r2SCAN+rVV10 run on AuScSe2 (R-3m, No. 166) finished: static permittivity = 12
r²SCAN run on Si2As6O7 (R-3, No. 148) finished: energy of formation = -1.4 eV per atom